## α-cristobalite SiO2(101) surface with 4.9 Si-CH3 groups per nm², Cl atom (bonded to Al; one of 3 alike) of intact adsorbed AlCl3, adsorbed at an areal density of 0.61/nm²
PBEsol ΔSCF on r²SCAN+rVV10 geometries results
remark: not checked against measurements
ΔEB(Cl 2p3/2) relative to Al-bonded Cl in AlCl3 gas: -2.49 eV

## BCl3 adsorbed on Ge(100)-(2×1) with one OH and one H per dimer, all OH on the same side of the row, coverage 0.78 × 10¹⁴ cm⁻², molecular state
r²SCAN+rVV10 results
remark: at best metastable, as a reacted form is lower in r2SCAN+rVV10
shortest bond from adsorbate B to surface O: 1.49 Å
min. d(H···Cl), H-bond with surface O-H as the donor: 2.45 Å
largest Δd(B-Cl) on adsorption: 0.144 Å

## dissociative attachment process e + GeH4 → H + GeH3⁻ in the gas phase
ωB97M-V//ωB97X-D3(BJ) results
remark: not checked against measurements
thermochemical onset at 0 K: 1.92 eV

## dissociative ionization of gaseous Ti(NH2)3 to Ti(NH2)2⁺ + NH2 + 2e⁻ by electron impact
PBE0-D3(BJ)//ωB97X-D3(BJ) results
remark: not checked against measurements
thermochemical onset at 0 K: 10.33 eV

## a-InGaZnO4 at a low density of 5.24 g/cm³, Ga atom (bonded to 4 O; 3.97 Å from the defect) at an O vacancy (charge 0; the missing O was bonded to 2 In and 2 Zn; nearest metals In at 1.7 Å, Zn at 1.9 Å, In at 2.1 Å, Zn at 2.1 Å and Ga at 3.4 Å)
r²SCAN results
remark: such values missed their lab check; a learned potential made the glass
⁷¹Ga NMR quadrupolar coupling parameter C_Q: 15.8 MHz
electric field gradient asymmetry parameter: 0.83

## gaseous FeO2⁻, sextet, anion of: iron dioxide
r²SCAN-D4//ωB97X-D3(BJ) results
remark: a ground state's spin is unsure
quartet-state electronic energy with respect to the sextet state: -0.13 eV
electronic energy of the S = 1/2 state with respect to the S = 5/2 state: 0.05 eV

## ruthenium metal (Ru) in P63/mmc, #194, 1/3[-1-123](11-22) slip
RPBE on r²SCAN geometries results
remark: not checked against measurements
unstable stacking fault energy γ_usf with in-plane relaxation also allowed: 2045 mJ/m²

## amorphous In-Ga oxide (In:Ga = 2:1), Ga atom (bonded to 4 O; 2.60 Å from the defect) at an O vacancy holding one H (charge +1; as H on metal; the missing O was bonded to 2 In and 1 Ga; nearest metals In at 1.9 Å, In at 2.1 Å, Ga at 2.6 Å, Ga at 3.1 Å and Ga at 3.3 Å)
HSE06 on r²SCAN geometries results
remark: such values missed their lab check; a learned potential made the glass
⁷¹Ga NMR quadrupolar coupling parameter C_Q: -20.1 MHz